{"formula": "NaLa(CO3)2", "sg": "Pmc2_1", "xc": "DFT-r2SCAN", "stiffness coefficient c44 [GPa]": 37.1, "stiffness coefficient c55 [GPa]": 29.9, "stiffness coefficient c66 [GPa]": 23.1}
{"formula": "Ag2BeGeSe4", "sg": "I-4", "case": "at 300 K", "xc": "DFT-r2SCAN", "median mean free path of heat carriers [nm]": 10, "median phonon group velocity (heat-carrying modes) [km s⁻¹]": 1.4, "median lifetime of the phonons responsible for heat conduction [ps]": 7.3}